BaPdIrO6 [P312] / r²SCAN (remark: without LO-TO splitting) / highest-frequency Γ mode without LO–TO splitting: 693 cm^-1
CsTbCdSe3 [Cmcm] / r2SCAN+rVV10 (remark: without LO-TO splitting) / highest-frequency Γ mode without LO–TO splitting: 212 cm^-1